With DFT-HSE06, we obtain for Ca3(PO4)2 in R-3m a theoretical band gap of 7.48 eV.